First-principles data

When the reaction [CO2]H* + RuO4 → [CO2]ORuO2(OH)* at a full inhibitor layer of HCOOH (bound by HCOOH + OH* → CHO2* + H2O; 1.4 per nm²), less one molecule per cell, on methylated amorphous SiO2 as a model for SiOCH, with 2.8 Si–CH3 nm⁻² and 1.4 OH nm⁻² (1.45 nm² cell, gas at 10 Pa) is calculated with transition-state theory on optB88-vdW//r2SCAN+rVV10 (remark: not checked against measurements; one patch of a glass that a learned potential made; the slab may have a lower form; with estimated vibrations), the Arrhenius activation energy of the reaction from the adsorbed state (250 °C) is 0.78 eV, the log10 of the rate constant of the reaction from the adsorbed state in s⁻¹ (250 °C) is 4.4, the log10 of the reverse rate constant in s⁻¹ (250 °C) is -3.9 and the log10 of the reaction probability per collision (250 °C) is -5.8.
When the reaction O-H* + HfCl4 → O-HfCl3* + HCl at a full inhibitor layer of 3-hexyne (bound by hexyne + H* → C6H11*; 2.5 per nm²), less one molecule per cell, on amorphous HfO2 with 6.7×10¹⁴ OH/cm² (1.19 nm² cell, gas at 10 Pa) is calculated with transition-state theory on rev-vdW-DF2//r2SCAN+rVV10 (remark: not checked against measurements; one patch of a glass that a learned potential made; with estimated vibrations), the Arrhenius activation energy of the reaction from the adsorbed state (250 °C) is 0.35 eV, the log10 of the rate constant of the reaction from the adsorbed state in s⁻¹ (250 °C) is 9.7, the log10 of the reverse rate constant in s⁻¹ (250 °C) is 7.4, the Arrhenius activation energy of desorption of the gaseous product (250 °C) is 0.40 eV, the log10 of the rate constant of desorption of the gaseous product in s⁻¹ (250 °C) is 10.4 and the log10 of the reaction probability per collision (250 °C) is 0.0.
When the reaction Ru(dmpd)2 → C14H21Ru* + H* (by C-H scission; Ru(dmpd)2 = bis(2,4-dimethylpentadienyl)ruthenium) at a full inhibitor layer of bis(dimethylamino)dimethylsilane (bound by SiMe2(NMe2)2 → SiC6H17N2* + ½ H2; 1.9 per nm²) on clean ruthenium (0001) surface (1.57 nm² cell, gas at 10 Pa) is calculated with transition-state theory on optB88-vdW//r2SCAN+rVV10 (remark: not checked against measurements; the inhibitors move aside, over an unknown barrier; with estimated vibrations), the Arrhenius activation energy of the reaction from the adsorbed state (250 °C) is 1.86 eV, the log10 of the rate constant of the reaction from the adsorbed state in s⁻¹ (250 °C) is -5.6 and the log10 of the reaction probability per collision (250 °C) is -16.6.
When the reaction Ru(tmm)(CO)3 → Ru(tmm)(CO)2* + CO* (Ru(tmm)(CO)3 = tricarbonyl(trimethylenemethane)ruthenium) at a full inhibitor layer of CF3COOH (bound by CF3COOH → C2O2F3* + ½ H2; 5.6 per nm²) on pristine TiN(100) (1.78 nm² cell, gas at 10 Pa) is calculated with transition-state theory on optB88-vdW//r2SCAN+rVV10 (remark: not checked against measurements; from a constrained structure, not a true saddle; its electronic state is in doubt; with estimated vibrations), the Arrhenius activation energy of the reaction from the adsorbed state (250 °C) is 5.66 eV and the log10 of the rate constant of the reaction from the adsorbed state in s⁻¹ (250 °C) is -43.2.